DFT results

Crystal & Symmetry & Method & Result \\
\hline
RbLa₂AgS₄ & Cmcm & r²SCAN with spin–orbit coupling & hole-band spin splitting 0.00 meV; valence-band spin-splitting coefficient α 0.00 eV Å; spin-orbit-induced spin splitting in the conduction band 0.00 meV; spin-splitting parameter α of the conduction band 0.00 eV Å \\
TiFeRuSi & F4̄3m & DFT-r2SCAN & mean Bader charge on titanium atoms 1.41 e; mean Bader charge on iron atoms -0.33 e; mean Bader charge on ruthenium atoms -1.17 e; mean Bader charge on silicon atoms 0.09 e \\
Hf₄Zr₃In & Immm & DFT-r2SCAN & interband ε_2 at 0.5 eV 84; interband ε_2 at 0.75 eV 49; interband ε_2 at 1 eV 43; interband ε_2 at 1.25 eV 39; interband ε_2 at 1.5 eV 30; interband ε_2 at 2 eV 23 \\
Mg₅Pd₄Zn₄ & I4/m & DFT-r2SCAN & real relative permittivity (n² − k²) at 633 nm -16; imaginary part of the relative permittivity at 633 nm 11 \\
SrCuSn & P6̄m2 & DFT-r2SCAN & real relative permittivity (n² − k²) at 633 nm -6.2; imaginary part of the relative permittivity at 633 nm 18 \\
KBa₄Bi₃O & I4/mcm & r²SCAN+rVV10 & electron DOS effective mass 4.8 m_e; conduction-band effective DOS at 300 K 2.6e+20 cm⁻³; energy separation to the next conduction band 0.00 eV; hole effective mass 3.1 m_e; valence band DOS mass 3.5 m_e; effective density of states at the valence band edge at 300 K 1.6e+20 cm⁻³ \\
Hg₄BeSe₅ & I4̄ & r²SCAN+rVV10 & bandgap pressure coefficient α_P 35.8 meV/GPa; theoretical dE_g/d ln V -2.07 eV; theoretical V(∂E_g^dir/∂V) -2.07 eV; modulus of hydrostatic compression 57.7 GPa \\
Y₂AuP₂O & C2/m & DFT-r2SCAN & cell volume per atom 18.7 Å³/atom \\
MgP₂ & Pna2₁ & DFT-HSE06 & theoretical bandgap 2.05 eV \\
CuGa₂Se₃Cl & Cm & r²SCAN+rVV10 shifted to the HSE06 gap & index of refraction at 589 nm along a principal axis tilted 3° from a 2.64; b-axis refractive index at 589 nm 2.72; n (λ = 589 nm, E nearly ⊥ ab) 2.83 \\
Ni3CuSi6 & R-3m & DFT-r2SCAN & interband ε_2 at 0.5 eV 16; interband ε_2 at 0.75 eV 17; interband ε_2 at 1 eV 16; interband ε_2 at 1.25 eV 16; interband ε_2 at 1.5 eV 20; interband ε_2 at 2 eV 18 \\
CuIrO₄ & Cmmm & DFT-r2SCAN & K/μ 2.44; compressional wave velocity 6.12 km s⁻¹; speed of sound (transverse waves) 3.15 km s⁻¹; Debye sound velocity v_D 3.53 km s⁻¹; Θ_D 485 K; κ_min 1.5 W m⁻¹ K⁻¹ \\